Calculated properties

[WC] In3As2Sb [Pm], Cd substituting for In (site 3 of 6), 1 in 12 (remark: doubtful: it includes the strain energy of another functional's geometry): substitutional energy = 0.6 eV
[PBE] CdZnSb4 [F222] (remark: doubtful): average DOS within approximately ±0.2 eV of the Fermi level = 0.051 states/eV per atom